First-principles data

Formula & Space group & Method & CBM effective mass [m_0] \\
\hline
Au2CdSnS4 & Pmn21 & PBEsol & 0.40 \\